Calculated properties

Within ωB97M-V//ωB97X-D3(BJ), the gas-phase electron-impact dissociative ionization e + FeCl2 → FeCl⁺ + Cl + 2e (remark: not checked against measurements) is found to have a thermochemical threshold energy at 0 K of 12.63 eV.
the gas-phase ion-pair formation e⁻ + C7F8 → C7F7⁺ (SMILES F[C](F)c1c(F)c(F)c(F)c(F)c1F) + F⁻ + e⁻ (parent molecule: octafluorotoluene) was studied in r²SCAN-D4//ωB97X-D3(BJ) (remark: not checked against measurements), where its thermochemical threshold energy at 0 K equals 9.00 eV.
Within PBE0-D3(BJ)//ωB97X-D3(BJ), the reaction RhH(PF3)3(g) + e⁻ → Rh(PF3)3(g) + H⁻(g) (remark: not checked against measurements) is found to have a thermochemical threshold energy at 0 K of 2.47 eV.
Within ωB97M-V//ωB97X-D3(BJ), the reaction CrO2Cl2(g) + e⁻ → CrO2Cl(g) + Cl⁻(g) (remark: not checked against measurements; unsure, as CCSD(T) disagrees; the double hybrid and the other functionals disagree) is found to have a thermochemical threshold energy at 0 K of -0.85 eV.
Within ωB97M-V//ωB97X-D3(BJ), the gas-phase dissociative ionization e⁻ + Mo(NMe2)4 → Mo(NMe2)3⁺ + NMe2 + 2 e⁻ (remark: not checked against measurements; a ground state's spin is unsure) is found to have a thermochemical threshold energy at 0 K of 8.72 eV.
the gas-phase electron-impact dissociative ionization e + GeHI2 → GeI2⁺ + H + 2e was studied in ωB97M-V//ωB97X-D3(BJ) (remark: not checked against measurements), where its thermochemical threshold energy at 0 K equals 10.45 eV.
electron-induced dipolar dissociation (DD) of an isolated MoH molecule into Mo⁺ and H⁻ was studied in B2GP-PLYP-D3(BJ)//ωB97X-D3(BJ) (remark: not checked against measurements), where its thermochemical threshold energy at 0 K equals 8.78 eV.
the gas-phase electron-impact dissociative ionization e + CFCl2I → CFCl2⁺ + I + 2e was studied in B2GP-PLYP-D3(BJ)//ωB97X-D3(BJ) (remark: this method's mean absolute error is over its lab check's limit), where its thermochemical threshold energy at 0 K equals 9.99 eV.
dissociative electron capture by Fe(NO)2 in the gas phase giving Fe(NO) + NO⁻ was studied in B2GP-PLYP-D3(BJ)//ωB97X-D3(BJ) (remark: not checked against measurements; a ground state's spin is unsure), where its thermochemical threshold energy at 0 K equals 2.09 eV.
Within PBE0-D3(BJ)//ωB97X-D3(BJ), the reaction GeF3I(g) + e⁻ → GeF3(g) + I⁻(g) (remark: not checked against measurements) is found to have a thermochemical threshold energy at 0 K of -0.24 eV.
the gas-phase ion-pair formation e⁻ + MgCl(OtBu) → MgCl⁻ + OtBu⁺ (rearranged) + e⁻ was studied in r²SCAN-D4//ωB97X-D3(BJ) (remark: not checked against measurements), where its thermochemical threshold energy at 0 K equals 8.42 eV.
Within r²SCAN-D4//ωB97X-D3(BJ), the gas-phase electron-impact dissociative ionization TiCl(OH)3 + e⁻ → Cl⁺ + Ti(OH)3 + 2e⁻ (remark: not checked against measurements) is found to have a thermochemical threshold energy at 0 K of 17.53 eV.
the gas-phase ion-pair formation e⁻ + SnCl3(NC4H8) → SnCl2(NC4H8)⁺ + Cl⁻ + e⁻ (ligand: pyrrolidino) was studied in PBE0-D3(BJ)//ωB97X-D3(BJ) (remark: not checked against measurements), where its thermochemical threshold energy at 0 K equals 7.54 eV.
the gas-phase dissociative ionization e⁻ + RhCp(N2) → Rh(N2)⁺ + Cp + 2 e⁻ was studied in ωB97M-V//ωB97X-D3(BJ) (remark: not checked against measurements; far from the other functionals; a ground state's spin is unsure), where its thermochemical threshold energy at 0 K equals 10.17 eV.
the polar dissociation of an isolated GeF2(NH2)2 molecule to GeF2(NH2)⁺ and NH2⁻ by electron impact was studied in CCSD(T)//ωB97X-D3(BJ) (remark: not checked against measurements), where its thermochemical threshold energy at 0 K equals 11.62 eV.
the gas-phase ion-pair formation e⁻ + PhCF3 → Ph⁺ + CF3⁻ + e⁻ (parent molecule: trifluoromethylbenzene) was studied in B2GP-PLYP-D3(BJ)//ωB97X-D3(BJ) (remark: not checked against measurements), where its thermochemical threshold energy at 0 K equals 11.18 eV.
Within PBE0-D3(BJ)//ωB97X-D3(BJ), the gas-phase dissociative ionization e⁻ + BCl2(Me-amd) → BCl2 + Me-amd⁺ (rearranged) + 2 e⁻ (Me-amd: N,N'-dimethylacetamidinato) (remark: not checked against measurements) is found to have a thermochemical threshold energy at 0 K of 13.44 eV.
electron ionization of gaseous GeH3(SH) with neutral loss of GeH3 to leave SH⁺ and 2 free electrons was studied in r²SCAN-D4//ωB97X-D3(BJ) (remark: not checked against measurements), where its thermochemical threshold energy at 0 K equals 13.56 eV.
the reaction InH3(g) + e⁻ → InH2(g) + H⁻(g) was studied in B2GP-PLYP-D3(BJ)//ωB97X-D3(BJ) (remark: not checked against measurements), where its thermochemical threshold energy at 0 K equals 2.44 eV.
the gas-phase dissociative electron attachment e⁻ + SiCl4(NHMe2) → SiCl3(NHMe2) + Cl⁻ was studied in B2GP-PLYP-D3(BJ)//ωB97X-D3(BJ) (remark: not checked against measurements), where its thermochemical threshold energy at 0 K equals 0.64 eV.
the gas-phase dissociative ionization e⁻ + CF3CH2OH → OCH2CF3⁺ (rearranged) + H + 2 e⁻ (parent molecule: 2,2,2-trifluoroethanol) was studied in r²SCAN-D4//ωB97X-D3(BJ), where its thermochemical threshold energy at 0 K equals 12.22 eV.
I⁻ formation from gas-phase IrI by electron attachment with loss of atomic Ir was studied in B2GP-PLYP-D3(BJ)//ωB97X-D3(BJ) (remark: not checked against measurements), where its thermochemical threshold energy at 0 K equals -0.30 eV.
the gas-phase dissociative ionization e⁻ + NiF(dmamp) → Ni(dmamp)⁺ + F + 2 e⁻ (dmamp: 1-dimethylamino-2-methyl-2-propoxo) was studied in r²SCAN-D4//ωB97X-D3(BJ) (remark: not checked against measurements), where its thermochemical threshold energy at 0 K equals 11.61 eV.
Within PBE0-D3(BJ)//ωB97X-D3(BJ), the capture of a free electron by vapor-phase RhO(OH) with dissociation to RhO⁻ + OH (remark: not checked against measurements) is found to have a thermochemical threshold energy at 0 K of 1.72 eV.